First-principles data

We ran r²SCAN+D3(BJ) on a neutral Te vacancy (V_Te) in ordered GaTe₀.₅Se₀.₅ (P6₃mc, hexagonal) (32-atom supercell, elemental reference states) and found that its formation energy is 2.6 eV.
We ran r²SCAN+D4 on neutral Cu at an interstitial site (Cuᵢ) in TeSe (P2, monoclinic) (supercell size: 24 atoms, chemical potential limit: Se-rich) (remark: doubtful: it includes the strain energy of another functional's geometry) and found that its formation energy is 0.7 eV.